HSE run on rhombohedral Mg5Ni2ZnSb2Te4 (space group R3m, rhombohedral) finished: calculated band gap = 0.00 eV
r²SCAN run on cubic Co21Ge2B6 (space group Fm-3m, cubic), (111) slab finished: specific surface energy = 2.17 J m-2